DFT results

When V2CrW3Pt6 (C2/m) is calculated with DFT (PBEsol) (remark: not the ground state), the K0 is 288 GPa.

We ran SevenNet-0 (machine-learned potential) on Ba2SrAu3O6 (C2/m) and found that its K0 is 49 GPa.

When La3YSc2Se3S3 (Cm) is calculated with PET-OMAD-S (machine-learned potential), the K0 is 79 GPa.

We ran PET-OMat-S (machine-learned potential) on Ag2ScSn (P4/mmm) and found that its K0 is 74 GPa.

When WNbSi (Pmmn) is calculated with PET-MAD-S 1.6 (machine-learned potential) (remark: doubtful: it relaxed to a cell whose proportions differ from the given one's by over 8%), the K0 is 219 GPa.

When BaPdZn2Si (I4mm) is calculated with PET-OMat-S (machine-learned potential), the K0 is 62 GPa.

When Cs2Rb6TeSe3 (Fmm2) is calculated with N12, the K0 is 12 GPa.

When MoRh3Al2 (P4/mmm) is calculated with DFT (PBEsol), the K0 is 240 GPa.

When Sc2GeN (P63/mmc) is calculated with DFT (PBEsol), the K0 is 131 GPa.

We ran DFT (PBEsol) on MgZnCd2Te3Se (Cm) and found that its K0 is 44 GPa.

We ran EAM (force field) on Pt7Pd (Fm-3m) and found that its K0 is 285 GPa.

We ran DFT (r2SCAN) on CSi7 (Amm2) and found that its K0 is 106 GPa.

When ordered Ba0.5Sr0.5F2 (P4/mmm) (m/n superlattice, m = 1, n = 1) is calculated with DFT (PBEsol), the K0 is 67 GPa.

When BeCu2Cl4 (I-42m) is calculated with GFN1-xTB (tight binding), the K0 is 34 GPa.

We ran EAM (force field) on MgCuAl4 (C2/m) and found that its K0 is 101 GPa.

When Hf2CrIn (P4/mmm) is calculated with hybrid DFT (HSE06), the K0 is 126 GPa.

When La4NiPt3Zn2 (Cm) is calculated with DFT (r2SCAN), the K0 is 91 GPa.

When ZrNi2Si2 (I4/mmm) (at 7.5 GPa) is calculated with DFT (PBEsol), the K0 is 217 GPa.

We ran DFT (LDA) on VWCr2 (Fm-3m) and found that its K0 is 287 GPa.

When ordered Ga0.5Al0.5P (P2/m) is calculated with PET-OMAD-S (machine-learned potential), the K0 is 74 GPa.

When LaYSe2 (P4/mmm) is calculated with DFT (PBEsol), the K0 is 82 GPa.

We ran DFT (PBEsol) on magnesium hexafluorosilicate (Fm-3m) and found that its K0 is 88 GPa.

When Hf2NbIn (P4/mmm) is calculated with DFT (PBEsol), the K0 is 119 GPa.

When CaScAu2Pb2 (P-3m1) is calculated with PET-OMat-S (machine-learned potential), the K0 is 47 GPa.